Calculated properties

Compound & Symmetry & Case & Method & Remark & Result \\
\hline
pristine anatase TiO2(101) & - & Cl atom (in Cl3Si; bonded to Si, and to Ti of the surface; one of 2 alike) of reacted SiCl4 (split into Cl3Si (on O and Ti) and Cl (on Ti)), adsorbate coverage of 0.86 per nm² & r2SCAN ΔSCF on r2SCAN+rVV10 geometries & not checked against measurements; other products may be lower & Cl 2p3/2 XPS chemical shift referenced to the Cl atom bonded to Si in the free SiCl4 molecule -1.10 eV; initial-state component of the Cl 2p3/2 binding energy shift with respect to Cl bound to Si in gaseous SiCl4 0.32 eV; final-state component ΔE_final of the Cl 2p3/2 shift from Cl bonded to Si in SiCl4 gas -1.42 eV \\
amorphous In-Ga-Zn-O (In:Ga:Zn = 3:1:1) & - & O atom (bonded to 3 In and 1 Zn; 3.11 Å from the defect) at interstitial H (charge +1; as a hydroxyl; nearest metals In at 2.6 Å, Ga at 2.7 Å, In at 2.7 Å, In at 2.9 Å and In at 3.0 Å) & HSE06 on r2SCAN geometries & such values missed their lab check; a learned potential made the glass & ¹⁷O quadrupolar coupling constant C_Q 2.25 MHz \\
AlAs & F-43m, cubic & Zn_i at the 90° Al-core Shockley partial, Burgers vector 1/6⟨112⟩, line along ⟨110⟩, glide plane (111), core structure: glide set, with the double-period reconstruction, one defect per 16.1 Å of line & r2SCAN & - & nearest-neighbour distance of Zn in the bulk, charge state +2 2.49 Å; net charge on the zinc atom from Löwdin population analysis, for the bulk defect with total charge +2 1.39 e \\
Cl on O's site in amorphous In-Ga-Zn oxide (In:Ga:Zn = 10:1:1) & - & at an O site originally bonded to In at 2.01 Å, In at 2.12 Å, In at 2.14 Å & r2SCAN & a learned potential made the glass; not checked against measurements; one site in one model; includes a lasting rearrangement of the glass & energy of the oxygen vacancy filling reaction with half a molecule of Cl2 (defect charge 0 unfilled and +1 filled, Fermi level at the conduction band minimum, negative if favoured) -2.13 eV; energy of the oxygen vacancy filling reaction with half a molecule of Cl2 (defect charge +2 unfilled and +1 filled, Fermi level at the conduction band minimum, negative if favoured) -2.01 eV \\
AlN & - & silver-on-aluminum substitution, charge -1, spin 1/2, about C3v symmetry, nucleus: Al with 4 N at 1.86 to 1.91 Å, 1.86 Å from the atom with the most spin, mean of 3 alike & r2SCAN on HSE06 geometries & - & ²⁷Al quadrupolar coupling constant 3.89 MHz; Voronoi spin population of the atom 0.000 electrons \\
m-HfO2 & - & zirconium-on-hafnium substitution adjacent to an indium-on-hafnium substitution, spin-1/2 center with charge 0 and roughly C1 symmetry & HSE06 & - & sum of Hf atomic spin populations -0.03 electrons; sum of In atomic spin populations 0.00 electrons; sum of O atomic spin populations 1.03 electrons; sum of Zr atomic spin populations 0.00 electrons \\
bare TiO2-terminated tetragonal SrTiO3(001) after adsorption of 2.5 HF per nm² & - & reaction HF(g) → HF(surface, split or whole), simulation cell with a 1.21 nm² cross-section parallel to the surface & rev-vdW-DF2//r2SCAN+rVV10 & not checked against measurements; a rebuilt layer, which a real surface needn't reach & avg. reaction energy, zero to current coverage -1.81 eV; mean energy of reaction for raising the coverage from 0.8 per nm² to this value -1.76 eV \\
baddeleyite (ZrO2) & - & silicon-on-zirconium substitution adjacent to a germanium-on-zirconium substitution, charge +1, spin 1/2, about C1 symmetry, nucleus: O with 1 Si at 1.67 Å and 2 Zr at 2.44 to 2.61 Å, 2.14 Å from the atom with the most spin & r2SCAN on HSE06 geometries & - & electric quadrupole interaction constant eQV_zz/h of O-17 6.26 MHz; Voronoi spin population of the atom 0.385 electrons \\
bare Mo(110) surface & - & C atom (bonded to 2 H, C and Si) of intact adsorbed Si(nPr)(OMe)3, adsorbate coverage of 0.65 per nm² & PBEsol ΔSCF on r2SCAN+rVV10 geometries & its lab check passed, but had no case like this; at best metastable, as a reacted form is lower; the hole is probably overscreened in this small cell; a charge-transfer final state, so the main line may lie higher & C 1s binding energy (referenced to the Fermi level, calibrated to one measured line) 285.92 eV \\
conversion of adsorbed cyclo[CCCHCHCH] to adsorbed CHCHCHCC on HfN(100) terminated by both Hf and N & - & - & rev-vdW-DF2 & this method missed its lab check; the saddle has no imaginary mode on a rigid slab; the barrier may be too low, as DFT didn't follow the whole path & reaction barrier measured from the adsorbed reactant 1.23 eV \\
the reaction Si2Cl6* → 2 SiCl3* on Co/Si-terminated CoSi(100) precovered with 1.3 iPr-amd per nm² & - & 1.56 nm² cell, iPr-amd: N,N'-diisopropylacetamidinate & harmonic transition-state theory on r2SCAN+rVV10//rev-vdW-DF2 & the same calculation in rev-vdW-DF2 missed its lab check on clean surfaces' barriers; only an estimate, as no saddle converged; the slab's lower magnetic state isn't used; may be too fast, as any rise to the separated fragments isn't counted & log10 of the rate constant of the forward reaction in s⁻¹ at 200 °C 7.5; log10 of the rate constant of the forward reaction in s⁻¹ at 300 °C 8.4; log10 of the rate constant of the forward reaction in s⁻¹ at 400 °C 9.0; log10 of the reactive sticking probability at 300 °C, assuming no blocking by the layer 0.0 \\
gaseous Si(NMe2)2(OEt) & - & name: bis(dimethylamido)(ethoxo)silicon & binary-encounter-Bethe (BEB) theory on G0W0 levels//ωB97X-D3(BJ) & not checked against measurements & total electron-impact ionization cross section at 50 eV 26.9 Å²; total electron-impact ionization cross section at 70 eV 28.4 Å²; total electron-impact ionization cross section at 100 eV 27.6 Å²; total electron-impact ionization cross section at 200 eV 21.8 Å²; total electron-impact ionization cross section at 500 eV 12.8 Å²; total electron-impact ionization cross section at 1000 eV 7.73 Å² \\
clean gold (111) surface & - & ordered monolayer of the carboxylic acid C3H6O2 (R-COOH → RCOO* + ½ H2, R = ethyl), grafting density 4.58 molecules/nm², 1 per simulation cell & rev-vdW-DF2 & without the herringbone reconstruction & mean number of adsorbate–substrate bonds 2 per molecule; average O–Au bond length (molecule–surface) 2.24 Å \\
gaseous SiClBr & - & name: bromochlorosilylene & binary-encounter-Bethe (BEB) theory on G0W0 levels//ωB97X-D3(BJ) & not checked against measurements & electron-impact ionisation rate coefficient for Maxwellian electrons at kT = 2 eV 3.6e-16 m³/s; electron-impact ionisation rate coefficient for Maxwellian electrons at kT = 3 eV 2.9e-15 m³/s; electron-impact ionisation rate coefficient for Maxwellian electrons at kT = 5 eV 1.9e-14 m³/s; electron-impact ionisation rate coefficient for Maxwellian electrons at kT = 10 eV 9e-14 m³/s \\
Al2SbAs & P-4m2 & H on As's site, an ordered alloy, with the pure elements as reservoirs & HSE06 & not checked against measurements & midgap formation energy 3.40 eV; energetically most favorable charge state, Fermi level halfway between VBM and CBM 0.00 e; formation energy at the VBM for charge state 0 3.40 eV; formation energy at the VBM for charge state -2 5.98 eV \\
Co-for-B substitution in a suspended h-BN monolayer & - & - & r2SCAN+rVV10 & depends on the cell's size; not checked against measurements & neutral-defect formation energy vs. hcp Co and α-B 6.38 eV \\
decomposition of adsorbed Ir(CH2CHCH2)(CO)3 to adsorbed Ir(CH2CHCH2)(CO)2 and adsorbed CO on Ir(111) with 7.4 preadsorbed O atoms per nm² & - & 1.61 nm² of surface per periodic cell & r2SCAN+rVV10//rev-vdW-DF2 & the same calculation in rev-vdW-DF2 missed its lab check on clean surfaces' barriers; the clean surface's value is doubtful & ΔΔE_TS (covered − clean, each vs. gas phase) 1.33 eV \\
ScAl & Pm-3m & Be migration by the vacancy mechanism, on Al's site, paired with a vacancy of Al & r2SCAN & not checked against measurements & vacancy–solute binding energy, positive for attraction -0.06 eV \\
Si2CN4 & Aea2, orthorhombic & beryllium-on-silicon substitution & DD-RSH-CAM & - & FWHM at 300 K of the luminescence from electron capture by a centre of charge -1 0.73 eV \\
free-standing wurtzite (P6_3mc) ZnO(0001) slab with 6 cation layers & - & 2×2 cell, adsorbates: OH⁻ (positive face) and H⁺ (negative face), coverage 4 per 36 Å² on each face & r2SCAN+rVV10 & not checked against measurements; without spin, though a triplet is lower in r2SCAN+rVV10; includes the effect of the field from its faces' net charge & excess stress per surface in the direction of the 6.46 Å cell edge (positive values tensile) 4.26 N/m; excess stress per surface transverse to the 6.46 Å cell edge (positive values tensile) 4.31 N/m; magnitude of the shear component of the excess stress per face along the 6.46 Å axis 0.09 N/m \\
freestanding HfO2 membrane with (001) faces and 6 cation layers, derived from the monoclinic P21/c polymorph & - & 2×1 cell, bare faces, 2 dysprosium in place of hafnium and 1 oxygen vacancy per 53 Å² cell, dopants in the first cation layer from the surface & LDA on r2SCAN+rVV10 geometries & not checked against measurements & incorporation energy per Dy dopant from C-type Dy2O3, with monoclinic HfO2 as by-product -0.479 eV per Dy; doping-induced change in the vacuum level difference (dopant-side surface minus opposite surface) -0.63 eV \\
otherwise H-covered Si(001)-2×1 & - & band of the bend of SiH bonded to three Si (2 modes per cell) at the reacting site after the step Ge2H6(g) → Ge2H5* + H* (at the two atoms of one dimer (bare Si and bare Si)), 2.4 nm² cell & PBEsol & the product may have lower forms & harmonic band position averaged over modes with intensities as weights 587 cm⁻¹ \\
GaN & - & fluorine-on-nitrogen substitution adjacent to a calcium-on-gallium substitution, charge +1, Cs symmetry, atom: the defect's F, with 3 Ga and 1 Ca as neighbours & r2SCAN & - & Einstein frequency along the stiffest axis (all other atoms fixed) 363 cm⁻¹; ν̃_E (intermediate-stiffness axis, all other atoms fixed) 268 cm⁻¹; lowest principal Einstein frequency of the atom with the rest of the lattice held fixed 231 cm⁻¹ \\
TiN (243) & Fm-3m, cubic & unreconstructed step, vicinal (111) with Ti-terminated terraces, second-lowest-energy edge in PBEsol at midway chemical potentials, least-coordinated atom Ti (2 neighbours), stoichiometric & r2SCAN+rVV10 on rescaled PBEsol geometries & not checked against measurements; run without spin, though a magnetic state lies lower & surface formation energy (chemical potentials midway between the pure elements' limits) 4.40 J/m^2 \\
interstitial H near the SiO2 interfaces with the +c and −c polar faces of 4H-SiC (interface model 3) & - & 2.4 Å into a-SiO2 from interface 2 (C-face 4H-SiC(000-1)/SiO2), coordinated by 1 O in charge state +1, by 1 O in charge state -1 & r2SCAN & one site in one model; includes a wider rearrangement of the stack; its rebonding leaves an atom further out short of a bond; involves a charge that breaks a bond of the interface's own; the H stays a proton, with its electrons on the stack's own atoms; its depth differs with its charge; the same calculation in HSE06 missed its lab check & effective correlation energy U_eff at charge state 0 1.22 eV \\
intermediate in the gas-phase ligand metathesis RhCl(CO)2 + GeH4 → RhH(CO)2 + GeH3Cl & - & S = 0, its only reacting bonds being the original Rh–Cl and the newly formed Rh–H & PW6B95-D3(BJ)//ωB97X-D3(BJ) & not checked against measurements & enthalpy change from the free reactants at 298 K -69.3 kJ/mol \\
Ru(0001)-(2×2) with 0.25 ML of O in hcp sites & - & F atom (bonded to Si; one of 2 alike) of intact adsorbed SiF2, adsorbate coverage of 0.99 per nm² & r2SCAN on r2SCAN+rVV10 geometries & a bond of the surface opens & atoms-in-molecules (AIM) charge on F in the ground state -0.85 e; final-state Bader charge of F, including the core-hole charge -0.06 e; Bader electrons gained by the adsorbate upon core-hole creation (overestimates the charge transfer) 0.59 \\
reaction ScBr* → Sc* + Br* on Sc/Si-terminated ScSi(010) (axes c < a < b) & - & - & rev-vdW-DF2 & - & Sc-Br bond length in the transition state (breaking bond) 3.69 Å; ν_imag of the transition state (magnitude, slab frozen) 41 cm⁻¹; net charge on the adsorbate at the saddle point (Bader partitioning) -0.40 e; ZPE(TS) − ZPE(reactant state) -0.01 eV \\
hexagonal La2O3 & - & silicon-on-lanthanum substitution adjacent to a nitrogen-on-oxygen substitution, charge +3, spin 1/2, on the O site with 4 La at a mean 2.39 Å, about C1 symmetry, nucleus: La with 7 O at 2.30 to 2.86 Å, 3.63 Å from the atom with the most spin & DD-PBE0 on HSE06 geometries & the isotropic part lacks core polarization & isotropic hyperfine constant a_iso of ¹³⁹La 8.25 MHz; b(¹³⁹La) (A∥ = a_iso + 2b) 3.45 MHz \\
gaseous Sc(C5H4SiMe3)3 (C5H4SiMe3 has SMILES C[Si](C)(C)c1cc[cH-]c1) & - & from the crystal with space group Pbca, 8 formula units per primitive cell, hypothetical packing copied from the Lu analogue & r2SCAN on an unrelaxed geometry taken from a crystal & - & E(S = 1) − E(S = 0) 186 kJ/mol \\
SiO2 (amorphous, surface OH: 4.1 nm⁻²) & - & band of the symmetric Si-O stretch of OH bonded to Si (one mode per cell) at the reacting site before the step O-H* + (O)2Hf(C5H5)(NMe2)* → (O)3Hf(C5H5)* + HNMe2 (earlier: HfCp(NMe2)3 binds at O-H and loses NMe2 as HNMe2, then the grafted group loses NMe2 as HNMe2 to another O-H), cell covering 1.5 square nanometres & PBEsol & one small patch, and a learned potential made the glass & average length of the bonds undergoing the stretching vibration 1.640 Å \\
amorphous In-Ga-Zn oxide (In:Ga:Zn = 4:1:1) & - & O atom (bonded to 1 In, 1 Ga and 2 Zn at 1.88 to 2.39 Å), defect-free, quenched sample 7 & r2SCAN with semicore states & such values missed their lab check; a learned potential made the glass & ¹⁷O quadrupolar coupling constant C_Q 2.50 MHz \\